First-principles data

gaseous Mo(CO)(PMe3) (name: carbonyl(trimethylphosphine)molybdenum) was studied in ωB97M-V//ωB97X-D3(BJ) (remark: not checked against measurements), where its vertical ionization energy equals 5.90 eV and its adiabatic IP equals 5.29 eV.

Within PBE0-D3(BJ)/SMD//B3LYP-D4, the aqueous oxidation of the Si-Si bond of SiH3-SiH3 (a cluster model of silicon) by HO2⁻ (3 further explicit waters, etchant at 1 mol/L, multistep oxidation) (remark: this method missed its lab check) is found to have a Gibbs free energy of the reactant complex relative to the separated reactants at 25 °C of 29.4 kJ/mol, a Gibbs energy of activation Δ‡G for TS1 measured from the isolated reactants (formation of the Si-O bond, 25 °C) of 34.4 kJ/mol, a free energy ΔG_int at 25 °C of the reaction intermediate prior to bond scission relative to the free reactants of 23.4 kJ/mol, a ΔG(isolated reactants → TS2) at 25 °C (Si-O forms while Si-Si and O-O break in TS2) of 45.0 kJ/mol and a Gibbs free energy of the product complex relative to the separated reactants at 25 °C of -484.5 kJ/mol.